DFT results

## Si3GeC6 in Cm
MACE-MPA-0 (machine-learned potential) results
remark: doubtful: it relaxed to a cell whose proportions differ from the given one's by over 8%
formation energy from the elements: 0.66 eV/atom

## L12 PtPd3
PBEsol results
volume: 14.6 A^3/atom